First-principles data

Compound, Symmetry, System, Functional, Result
tetragonal Cs2H2S, I4/mmm, keeping the Rb2H2S lattice, DSH, calculated lowest direct band-gap energy E_dir 4.905 eV
cubic AlCo2Mn, Fm-3m, +1.6% biaxial strain parallel to (001), GGA-PBEsol, calculated band-gap energy 0.00 eV
trigonal BeS2SeZn2, P3m1, -, evGW0@r2SCAN, calculated lowest direct band-gap energy E_dir 3.604 eV
MgYScPt2, F222, -, HSE12s, average volume per atom 20.8 Å³/atom
orthorhombic ordered Ga0.75Al0.25N, Amm2, +1.5% [001] uniaxial strain, GFN1-xTB (tight binding), energy difference ΔE with respect to the unstrained lattice 0.891 meV per atom; uniaxial normal stress (compression negative) 1.503 GPa
rhombohedral ordered In0.2Ga0.8P0.4Sb0.6, R3m, 4 GPa, GGA-PBEsol, D(E) averaged from about 0.2 eV below to about 0.2 eV above E_F 0.029 states/eV per atom
tetragonal NiRuSc2, P4/mmm, -, SevenNet-0 (machine-learned potential), formation energy per atom -0.59 eV/atom
tetragonal Cl2Cs2F4Pt, I4/mmm, -, r2SCAN-L, average volume per atom 22.4 Å³/atom